At the r²SCAN+rVV10 level, Cu2MgSbSe4 (I-42m) shows a Mg NQCC (absolute value) of 2.29 MHz, a highest Mg NQR frequency of 0.686 MHz, a Sb-site Vzz of 2.53 ×10²¹ V/m², an EFG asymmetry parameter η at the Sb site of 0.00, a Sb NQCC (absolute value) of 33.3 MHz and a highest Sb NQR frequency of 9.98 MHz.